Simulation summary

Formula & Space group & Case & Theory & Remark & Result \\
\hline
Co & P6$_3$/mmc & free-standing [0001] nanowire (d = 1.34 nm), 54 atoms per repeat & r2SCAN on rescaled PBEsol geometries & a lower magnetic state may have been missed & highest atom-resolved magnetic moment 1.98 μ_B; minimum atomic magnetic moment m$_{min}$ (negative when opposite to the largest moment) 1.78 μ_B; sum of local magnetic moments per 54-atom cell 101.1 μ_B \\
LiF & Fm-3m & (111) cleavage, cut between atomic planes 1.15 Å apart, with Li outermost on one side and F on the other & r²SCAN & - & largest magnetic moment on any atom after rigid separation by 2.6 Å 0.26 μ_B; largest magnetic moment on any atom after rigid separation by 3.6 Å 0.34 μ_B \\
NbSi$_2$ & P6$_2$22 & free-standing [0001] nanowire (d = 1.01 nm), 36 atoms per repeat, as Nb12Si24 & PBEsol on rescaled r2SCAN geometries & partly reconstructed from the ideal cut; functionals differ widely on its moments; its moments gain little, and may vanish with more k-points & highest atom-resolved magnetic moment 0.00 μ_B \\
Ru2Al3 & I4/mmm & free-standing 0.22 nm thick (110) film, 1 atomic layer & r²SCAN & magnetic here, unlike the bulk, perhaps spuriously & highest atom-resolved magnetic moment 1.08 μ_B; minimum atomic magnetic moment m$_{min}$ (negative when opposite to the largest moment) -1.08 μ_B; sum of local magnetic moments per 5-atom cell 0.00 μ_B \\
TaSi2 & P6222 & free-standing 1.18 nm diameter [2-1-10] nanowire, 36 atoms per repeat, as Ta12Si24 & PBEsol on rescaled r2SCAN geometries & partly reconstructed from the ideal cut & highest atom-resolved magnetic moment 0.11 μ_B; minimum atomic magnetic moment m$_{min}$ (negative when opposite to the largest moment) -0.01 μ_B; sum of local magnetic moments per 36-atom cell 0.24 μ_B \\
TiAl & P4/mmm & free-standing [100] nanowire (d = 1.01 nm), indices of the four-atom cell, 20 atoms per repeat, as Al10Ti10 & RPBE on rescaled r2SCAN geometries & - & highest atom-resolved magnetic moment 1.23 μ_B; minimum atomic magnetic moment m$_{min}$ (negative when opposite to the largest moment) -1.08 μ_B; sum of local magnetic moments per 20-atom cell 2.93 μ_B \\
Al3Hf & I4/mmm & free-standing 1.49 nm diameter [100] nanowire, D022 structure, 40 atoms per repeat, as Al30Hf10 & r²SCAN & partly reconstructed from the ideal cut; magnetic here, unlike the bulk, perhaps spuriously; functionals differ widely on its moments & highest atom-resolved magnetic moment 0.22 μ_B; minimum atomic magnetic moment m$_{min}$ (negative when opposite to the largest moment) -0.05 μ_B; sum of local magnetic moments per 40-atom cell 0.26 μ_B \\
Cu & Fm-3m & cleavage through a sheet of Ru on Cu sites in the (100) plane, 3.92 Ru per nm² or 1 per 4 primitive cells of the plane, neutral cell, cut between atomic planes 1.79 Å apart & r²SCAN & - & largest magnetic moment on any atom after rigid separation by 0.56 Å 0.70 μ_B; largest magnetic moment on any atom after rigid separation by 0.65 Å 0.79 μ_B; largest magnetic moment on any atom after rigid separation by 0.9 Å 1.03 μ_B; largest magnetic moment on any atom after rigid separation by 1.4 Å 1.25 μ_B; largest magnetic moment on any atom after rigid separation by 2.2 Å 1.31 μ_B; maximum local magnetic moment at large rigid separation 1.32 μ_B \\